Simulation summary

At the PBE+D3(BJ) level, a sheet of VSe2 [P-3m1] (2 layers) (remark: not the ground state) shows a cleaving energy of 0.62 J/m2.